| formula | symmetry | case | functional | remark | result |
|---|---|---|---|---|---|
| 4H-silicon carbide | P6₃mc, #186 | O-for-C substitution neighboring a P-for-Si substitution, 4H polytype, charge +2, spin 1/2, on the hexagonal site of C and the quasi-cubic site of Si, about Cs symmetry, nucleus: Si with 4 C at 1.86 to 1.91 Å, 2.9 Å from the atom with the most spin, mean of 2 alike | hybrid DFT (HSE06) | - | local spin population from Voronoi analysis 0.028 electrons; N_s↑ − N_s↓ in the atom's PAW sphere 0.004 electrons; p-projected spin magnetization within the atom's PAW sphere 0.010 electrons; atomic d spin population ρ_d (PAW sphere) 0.005 electrons |
| diamond cubic silicon | Fd3̄m, #227 | Cr interstitial, charge +1, spin 5/2, about Td symmetry, nucleus: Si with 4 Si at 2.35 to 2.36 Å, 4.53 Å from the atom with the most spin, mean of 12 alike | DD-PBE0 on HSE06 geometries | - | local spin population from Voronoi analysis 0.009 electrons |
| α-quartz silica | P3₂21, #154 | Cu-for-Si substitution, charge -1, spin 1, about C2 symmetry, nucleus: Si with 4 O at 1.60 to 1.62 Å, 5.91 Å from the atom with the most spin, mean of 2 alike | r²SCAN on HSE06 geometries | - | local spin population from Voronoi analysis 0.001 electrons |
| monoclinic HfO2 | P21/c | N on O's site next to Si on Hf's site, charge 0, spin 1/2, on the O site with 4 Hf at a mean 2.20 Å, about C1 symmetry, nucleus: Si with 3 O at 1.65 to 1.71 Å and 1 N at 1.77 Å, part of the defect, 1.77 Å from the atom with the most spin | hybrid DFT (HSE06) | this charge is never the stable one | local spin population from Voronoi analysis -0.004 electrons; N_s↑ − N_s↓ in the atom's PAW sphere -0.005 electrons; p-projected spin magnetization within the atom's PAW sphere -0.007 electrons; atomic d spin population ρ_d (PAW sphere) 0.004 electrons |
| rutile titanium dioxide | - | Cu-for-Ti substitution, charge -1, spin 1, about D2h symmetry, nucleus: Cu with 6 O at 1.99 Å, part of the defect and with the most spin | r²SCAN on HSE06 geometries | - | local spin population from Voronoi analysis 1.010 electrons |
| β-silicon nitride | - | Pt-for-Si substitution, charge +1, spin 1/2, about Cs symmetry, nucleus: Pt with 4 N at 1.84 to 2.00 Å, part of the defect and with the most spin | r²SCAN on HSE06 geometries | - | local spin population from Voronoi analysis 0.377 electrons |